As measured, AlP (F-43m) has a smallest direct gap of 3.62 eV (zincblende, 300 K, excitonic gap, photoluminescence). According to HSE06 hybrid DFT, zinc-blende AlP in F-43m, No. 216 has a computed min. direct gap of 4.064 eV.

At the AM05 level, Bi substituting for Ta in Ba2TaSnO6 in P4/mmm (1 in 4) (remark: doubtful: it includes the strain energy of another functional's geometry) shows a ΔE_sub of 4.20 eV.